Computed values

O vacancy with added F near the Si4O5N2/Si(001) interface, 1.5 Å into the amorphous Si4O5N2 from interface 1
functional: DFT-r2SCAN
remark: one site in one model; not checked against measurements
Eb,F (positive if bound) w.r.t. interstitial F 4.7 Å into amorphous Si4O5N2 at EF = EV(Si): 1.30 eV
binding energy of F referenced to interstitial F (4.7 Å into the amorphous Si4O5N2), Fermi energy at mid-gap of Si, positive = bound: 0.54 eV